Calculated properties

Q: What does r2SCAN give for gold at the boron position in zinc-blende BN?
A: The d_min(Au–N), q = +2 is 1.90 Å, the off-center displacement of Au (charge state +2) is 0.01 Å, the d_min(Au–N), q = +1 is 1.92 Å, the off-center displacement of Au (charge state +1) is 0.02 Å, the d_min(Au–N), q = 0 is 1.92 Å and the off-center displacement of Au (charge state 0) is 0.09 Å.

Task: estimate the r²SCAN+rVV10 result for antipolar orthorhombic (Pbca) HfO2 with N on 1.56% of the anion sites and F on 1.56% of the anion sites (Hf32O62NF supercell, cell shape and volume relaxed to zero stress) (remark: not checked against measurements).
Answer: calculated Eg (counting any defect levels) 4.34 eV

Q: What does HSE06 on r²SCAN geometries give for the nearest metal to an H on metal at an O vacancy holding two H (charge +2) in indium gallium oxide (amorphous, 1 In per 5 Ga) (remark: such values missed their lab check; a learned potential made the glass; some sites include a lasting rearrangement of the glass)?
A: The site-averaged magnitude of the ⁷¹Ga NMR quadrupolar coupling C_Q (9 such Ga sites) is 21.4 MHz, the min abs(C_Q) of ⁷¹Ga for 9 sites with Ga as that atom is 7.2 MHz, the maximum absolute ⁷¹Ga quadrupolar coupling constant C_Q among 9 sites where that atom is Ga is 40.6 MHz, the 1σ spread of the ⁷¹Ga NQCC (C_Q, absolute value) across 9 Ga-occupied sites is 10.0 MHz, the mean ⁷¹Ga NQCC magnitude C_Q, averaged over the 4 sites bonded to 3 O and 1 H is 15.2 MHz and the mean ⁷¹Ga NQCC magnitude C_Q, averaged over the 5 sites bonded to 4 O and 1 H is 26.4 MHz.

Q: What does binary-encounter-Bethe (BEB) theory on G0W0 levels//ωB97X-D3(BJ) give for gaseous InH2I (name: dihydridoiodoindium) (remark: not checked against measurements)?
A: The incident electron energy at maximum ionization cross section is 59 eV.

Task: estimate the HSE06 result for Ag on Zn's site next to a vacancy of Zn in wurtzite ZnO (P63mc) (net spin 0 μB at charge -1 and 1 μB at charge -2) (remark: such values missed their lab check).
Answer: emission linewidth at 0 K for electron capture by the -1 charge state 0.39 eV and emission linewidth at 0 K for hole capture by the -2 charge state 0.35 eV

Q: What does r2SCAN give for an O atom (bonded to 3 Ga; 2.53 Å from the defect) at interstitial H (charge +1; as a hydroxyl; nearest metals Ga at 2.5 Å, Ga at 2.5 Å, Ga at 2.8 Å, Ga at 2.8 Å and In at 3.0 Å) in amorphous In-Ga-Zn oxide (In:Ga:Zn = 1:4:1) (remark: not checked against measurements; a learned potential made the glass; without the cell's charged background, about 0.2 eV higher per unit of positive charge; with the core hole its sign may differ)?
A: The initial-state O 1s binding energy relative to the average for oxygen in the defect-free film is 0.17 eV and the ΔEB(O 1s, initial state) with respect to the same site in the defect-free cell is 0.23 eV.

Task: estimate the HSE06 result for a gallium-on-phosphorus antisite in zinc-blende GaP (charge 0, spin 1, about C3v symmetry, nucleus: Ga with 3 P at 2.33 to 2.36 Å and 1 Ga at 2.50 Å, 2.5 Å from the atom with the most spin, mean of 3 alike) (remark: the ground state is unsure).
Answer: net unpaired spin inside the atomic Voronoi polyhedron 0.209 electrons, s-orbital spin population in the atom's PAW sphere 0.027 electrons, PAW-sphere p spin population of the atom 0.153 electrons and d-orbital spin population in the atom's PAW sphere 0.018 electrons

Task: estimate the rev-vdW-DF2 result for NH2NH on ethylbenzene-modified Mo(321) (1.2 ethylbenzene molecules nm⁻²) (1.67 nm² cell, PhEt: ethylbenzene) (remark: this method missed its lab check on clean surfaces).
Answer: ΔEf [NH3(g)/H2(g) reference] -0.25 eV

Task: estimate the DD-PBE0 on HSE06 geometries result for magnesium at the silicon position paired with aluminum at the silicon position in beta-Si3N4 (P6_3/m) (charge 0, spin 1/2, about C1 symmetry, nucleus: Al with 4 N at 1.79 to 1.96 Å, part of the defect, 4.65 Å from the atom with the most spin).
Answer: e²qQ/h of ²⁷Al 10.6 MHz and net unpaired spin inside the atomic Voronoi polyhedron 0.000 electrons

Q: What does r2SCAN give for CoAl (Pm-3m) (stretched along [111] with all other stress components relaxed to a constant 2 GPa hydrostatic tension, stress and strain in excess of their hydrostatic values) (remark: run without spin, though a magnetic state lies lower at the highest stress)?
A: The enthalpy change ΔH at a tensile strain of 15% is 187.5 meV/atom, the enthalpy change ΔH at a tensile strain of 17.5% is 237.2 meV/atom, the enthalpy change ΔH at a tensile strain of 20% is 288.4 meV/atom, the enthalpy change ΔH at a tensile strain of 22.5% is 340.2 meV/atom, the enthalpy change ΔH at a tensile strain of 25% is 392.1 meV/atom and the enthalpy change ΔH at a tensile strain of 27.5% is 443.6 meV/atom.

Task: estimate the RPBE//rev-vdW-DF2 result for the dissociation of adsorbed Co(CH2CHCH2)(CO)3 into adsorbed Co(CH2CHCH2)(CO)2 and CO on the Co/Si-terminated CoSi(100) surface bearing 5.1 CH3 per nm² (simulation cell of 1.56 nm² in the surface plane).
Answer: transition-state energy relative to the gas-phase reactant 1.36 eV

Q: What does r²SCAN-D4//ωB97X-D3(BJ) give for the pre-reaction complex of the gas-phase ligand exchange Nb(CH3)3Cl2 + Zn(C2H5)2 → Nb(C2H5)(CH3)2Cl2 + Zn(C2H5)(CH3) (total electron spin 0) (remark: not checked against measurements)?
A: The H − H(separated reactants) at 298 K is -20.1 kJ mol⁻¹.

Q: What does PBEsol on HSE06 geometries give for In on Hf's site next to La on Hf's site in monoclinic HfO2 (P21/c) (charge -1, spin 1/2, about C1 symmetry, nucleus: Hf with 7 O at 2.01 to 2.34 Å, 2.17 Å from the atom with the most spin) (remark: this charge is never the stable one)?
A: The net unpaired spin inside the atomic Voronoi polyhedron is -0.011 electrons.

Task: estimate the RPBE at r²SCAN's lattice result for beryllium at the gallium position paired with an arsenic-on-gallium antisite in ZB GaAs (charge 0, Cs symmetry, local vibrational mode: the 3rd highest of 3).
Answer: vibrational wavenumber in the harmonic approximation using a cell with 64 sites and a single k point 487 cm^-1

Task: estimate the DD-PBE0 on HSE06 geometries result for a vacancy on the nitrogen sublattice paired with zinc at the aluminum position in wurtzite AlN (charge +1, spin 1/2, about Cs symmetry, nucleus: Al with 3 N at 1.82 to 1.83 Å, 3.53 Å from the atom with the most spin).
Answer: e²qQ/h of ²⁷Al 28.3 MHz and net unpaired spin inside the atomic Voronoi polyhedron 0.113 electrons

Q: What does r²SCAN+rVV10 give for the band of the Si-O stretch of OH bonded to Si (mixed with the motion of the slab's own bonds; bend of OH bonded to Si; the 2nd highest in wavenumber of 3 such; 2 modes per cell) at the reacting site after the step O-H* + Si(nPr)(OMe)3 → O-Si(OMe)3* + C3H8 on α-cristobalite SiO2(101) with 4.9 single silanols per nm² (1.6 nm² cell) (remark: such values missed their lab check in r2SCAN+rVV10; the product may have lower forms)?
A: The lowest harmonic normal-mode frequency within the band is 957 cm^-1, the ω_harm (highest mode of the band) is 971 cm^-1, the harmonic wavenumber for polarization perpendicular to the surface is 957 cm^-1 and the ν̃_harm for in-plane polarised light is 965 cm^-1.

Q: What does r²SCAN+rVV10 give for SiH3(NMe2) adsorbed on Cu(100), with half a layer of Cl in fourfold hollows (c(2×2)) (molecularly adsorbed at 0.99 per nm²)?
A: The adsorption-induced deformation energy of the surface is 0.00 eV, the molecular deformation energy on adsorption is 0.01 eV, the ΔE_int of the deformed adsorbate and slab is -0.39 eV and the adsorption energy contribution from nonlocal vdW correlation is -0.29 eV.

Q: What does DD-RSH-CAM give for niobium at the lead position in Pb2ZrTiO6 (R3m) (site 3a, first coordination shell 9 × O, average site–O distance 2.77 Å)?
A: The d_min(Nb–O), q = 0 is 2.05 Å, the off-center displacement of Nb (charge state 0) is 0.99 Å, the d_min(Nb–O), q = -1 is 2.08 Å and the off-center displacement of Nb (charge state -1) is 1.17 Å.

Task: estimate the RPBE//r²SCAN+rVV10 result for the etch step (*Sb)2GaF → the surface without it + GaF(g) (GaF leaving; once the site has reacted with 1 HF) on GaSb (110) surface, no adsorbates (lateral cell area of 1.58 nm²) (remark: not checked against measurements; it's only for a move to another site).
Answer: ΔEr for forming the adsorbed products, before they desorb 0.29 eV

Q: What does optB88-vdW on rev-vdW-DF2 geometries give for an ordered monolayer of the silanetriol C6H8O3Si (O-H* + R-Si(OH)3 → O-Si(OH)2R* + H2O, R = phenyl) on hydroxylated (-111) surface of monoclinic ZrO2, with 4.5 bridging OH per square nanometre (remark: this kind of calculation missed its lab check; the silanes aren't cross-linked; at one density or more, includes a rearrangement of the surface; at one density or more, protons moved, so the layer isn't quite the equation's product)?
A: The packing density with the lower energy per molecule (2.25 vs. 4.51) is 2.25 molecules/nm².

Q: What does RPBE give for diffusion of F interstitials along the Σ5 (310) symmetric tilt boundary with [001] tilt axis in CsCl-type RhAl (remark: not checked against measurements)?
A: The migration energy barrier in the [001] direction is 0.75 eV, the migration energy barrier in the [1-30] direction is 2.75 eV, the lowest-direction migration energy relative to bulk is 0.22 eV and the migration barrier in the easiest direction minus the bulk's, plus the segregation energy is -2.60 eV.

Task: estimate the r²SCAN+rVV10 result for one B atom on a free-standing h-BN sheet one atomic layer thick with a hole made by removing one six-membered ring, its 6 edge atoms each bearing a single H (remark: not checked against measurements).
Answer: further energy gain over its best ordinary site (at a site where it displaces an atom of the sheet, at coarser settings) 3.17 eV

Q: What does HSE06 give for a vacancy of O next to a vacancy of Si in ZrSiO4 (I41/amd) (charge -1, spin 1/2, about C1 symmetry, nucleus: Si with 4 O at 1.62 to 1.63 Å, 5.49 Å from the atom with the most spin) (remark: this charge is never the stable one; the isotropic part lacks core polarization)?
A: The isotropic hyperfine constant a(²⁹Si) is -0.55 MHz and the b(²⁹Si) (A∥ = a + 2b) is -0.18 MHz.

Q: What does ωB97X-D3(BJ) give for the AlCl3···HBr precursor complex on the gas-phase protolysis pathway to AlBrCl2 + HCl (total electron spin 0)?
A: The Al-Cl internuclear distance for the bond broken in going from reactants to products is 2.09 Å, the MBO(Al–Cl) for the bond broken during the reaction is 1.21, the H-Br internuclear distance for the bond broken in going from reactants to products is 1.43 Å, the MBO(H–Br) for the bond broken during the reaction is 0.95, the Al–Br distance (bond formed in the reaction) is 2.62 Å and the MBO(Al–Br) for the bond formed during the reaction is 0.42.